Simulation summary

- gamma-silver(I) iodide, starting from the zincblende phase: PBE+D3(BJ)+SOC calculated energy band gap 1.07 eV [experiment: band gap = 2.8 eV (zincblende)]
- Ba2CuTe3 [P-6]: PBE DOS(EF) 1.482 states/eV per atom
- AlGa [P4/mmm, no. 123]: rVV10 (remark: without LO-TO splitting) top zone-centre optical mode 226 cm⁻¹
- rocksalt lead sulphide, uniaxially strained by +3% along [110]: PBEsol density 7.652 g/cc, average nearest-neighbor distance ⟨dNN⟩ 2.946 Å, d_min(Pb–first shell) 2.946 Å, maximum first-shell bond length around lead 2.970 Å, average transverse strain -0.949 % [experiment: unstrained PbS (rock salt, Fm-3m): density = 7.6 g/cm³ (300 K)]
- 8H-silicon carbide, uniaxially strained by -1.5% along [0001]: LDA me* 0.38 m₀ [experiment: unstrained SiC (alpha, wurtzite, P63mc): electron mass = 0.6 m_e (300 K)]
- ScSbSe2Te [R3m], +2.25% uniaxial strain along [1-100]: LDA (remark: doubtful) me* 0.51 m₀
- AlGa3N4 [P3m1, no. 156], +2% [0001] uniaxial strain, lateral dimensions fixed: PBE static dielectric constant κ 10.6
- As7Ga6In [R3m, no. 160], (11-20)-plane biaxial strain: +0.8%: PBEsol ΔE vs. the undeformed cell 1.178 meV per atom, mean in-plane stress σ∥ (positive = tensile) 1.112 GPa
- Sr2ZrTiO6 [Fm-3m], +2% biaxial strain in the (111) plane, other dimensions held: r2SCAN calculated lowest direct bandgap 2.722 eV
- HfSi4Ta3 [Pm, no. 6]: PET-OMat-S (machine-learned potential) (remark: without LO-TO splitting) top zone-centre optical mode 436 cm⁻¹
- NiSi8Ti7 [Cm, no. 8], (100)-plane biaxial strain: +1.6%: PBE electronic density of states near the Fermi level (within about 0.4 eV) 0.519 states/eV per atom, ΔE vs. the undeformed cell 5.686 meV per atom, mean in-plane stress σ∥ (positive = tensile) 3.760 GPa
- O4TiW [Cmmm, no. 65]: r2SCAN electronic density of states near the Fermi level (within about 0.2 eV) 0.578 states/eV per atom
- AgCdCu [Imma, no. 74], +2% biaxial strain in (010), no Poisson relaxation: AM05 electronic density of states near the Fermi level (within about 0.2 eV) 0.345 states/eV per atom
- ReTe2 [R3m]: LDA DOS(EF) 0.787 states/eV per atom, Fermi velocity averaged over the Fermi surface 2.554 10⁵ m/s
- PX-phase lead titanium oxide, (001)-plane biaxial strain: +1.5%: PBE calculated lowest direct bandgap 2.445 eV
- AlC2Cr4Pb [P-6m2, no. 187]: PET-OMat-S (machine-learned potential) bulk modulus B0 123 GPa